Computed values

r²SCAN+rVV10 gives LuRbSe$_2$ (space group R$\bar{3}$m) an avg. Bader charge (Rb) of 0.78 e, an avg. Bader charge (Lu) of 1.93 e and an avg. Bader charge (Se) of -1.36 e.
DFT-r2SCAN predicts that Mn$_3$Si$_4$Ti$_2$ (space group Cmce) has an avg. Bader charge (Ti) of 1.37 e, an avg. Bader charge (Mn) of -0.11 e and an avg. Bader charge (Si) of -0.60 e.
r²SCAN+rVV10 gives Cs$_2$Gd$_6$N$_2$Te$_7$ (space group C2/m) an avg. Bader charge (Cs) of 0.79 e, an avg. Bader charge (Gd) of 1.78 e, an avg. Bader charge (N) of -1.71 e and an avg. Bader charge (Te) of -1.26 e.
DFT-r2SCAN gives CoFe$_2$NNi (space group P4/mmm) an avg. Bader charge (Fe) of 0.64 e, an avg. Bader charge (Co) of -0.03 e, an avg. Bader charge (Ni) of 0.19 e and an avg. Bader charge (N) of -1.44 e.
DFT-r2SCAN gives Y4RhGa12 (space group Im-3m) an avg. Bader charge (Y) of 1.55 e, an avg. Bader charge (Rh) of -0.97 e and an avg. Bader charge (Ga) of -0.44 e.
r²SCAN+rVV10 gives Cs2Te2 (space group P-62m) an avg. Bader charge (Cs) of 0.76 e and an avg. Bader charge (Te) of -0.76 e.
r²SCAN+rVV10 predicts that Pr(HSeO3)(SeO3) (space group Pca2_1) has an avg. Bader charge (Pr) of 2.35 e, an avg. Bader charge (H) of 0.65 e, an avg. Bader charge (Se) of 2.07 e and an avg. Bader charge (O) of -1.19 e.
DFT-r2SCAN gives Ca$_2$InO$_6$Pd (space group P2$_1$/c) an avg. Bader charge (Ca) of 1.60 e, an avg. Bader charge (Pd) of 1.61 e, an avg. Bader charge (In) of 1.96 e and an avg. Bader charge (O) of -1.13 e.
DFT-r2SCAN gives Ag$_2$As$_2$Na$_2$Sr (space group R$\bar{3}$m) an avg. Bader charge (Na) of 0.80 e, an avg. Bader charge (Sr) of 1.46 e, an avg. Bader charge (Ag) of -0.27 e and an avg. Bader charge (As) of -1.26 e.
DFT-r2SCAN predicts that Ra3Bi2MgO9 (space group P-3m1) has an avg. Bader charge (Ra) of 1.63 e, an avg. Bader charge (Bi) of 2.53 e, an avg. Bader charge (Mg) of 1.78 e and an avg. Bader charge (O) of -1.30 e.
r²SCAN+U predicts that CsF$_6$MgTi (space group Imma) has an avg. Bader charge (Cs) of 0.95 e, an avg. Bader charge (Mg) of 1.80 e, an avg. Bader charge (Ti) of 2.22 e and an avg. Bader charge (F) of -0.83 e.
DFT-r2SCAN gives Ca$_3$Ge$_4$Pt$_2$ (space group C2/m) an avg. Bader charge (Ca) of 1.41 e, an avg. Bader charge (Pt) of -1.33 e and an avg. Bader charge (Ge) of -0.39 e.
DFT-r2SCAN predicts that CaGaRh$_2$Sn (space group P4/nmm) has an avg. Bader charge (Ca) of 1.45 e, an avg. Bader charge (Rh) of -1.00 e, an avg. Bader charge (Ga) of 0.22 e and an avg. Bader charge (Sn) of 0.34 e.
r²SCAN+U predicts that Rb2KUCl6 (space group C2/m) has an avg. Bader charge (Rb) of 0.89 e, an avg. Bader charge (K) of 0.86 e, an avg. Bader charge (U) of 2.13 e and an avg. Bader charge (Cl) of -0.80 e.
DFT-r2SCAN predicts that SrLaAgZn (space group P4mm) has an avg. Bader charge (Sr) of 1.26 e, an avg. Bader charge (La) of 1.23 e, an avg. Bader charge (Ag) of -1.29 e and an avg. Bader charge (Zn) of -1.21 e.
r²SCAN+U gives KMg$_4$Mn$_6$O$_{15}$ (space group Im$\bar{3}$m) an avg. Bader charge (K) of 0.90 e, an avg. Bader charge (Mg) of 1.76 e, an avg. Bader charge (Mn) of 1.88 e and an avg. Bader charge (O) of -1.28 e.